First-principles data

1. MnFe2B2 in P4/mbm: r2SCAN meta-GGA magnetic moment per atom 1.40 Bohr magnetons per atom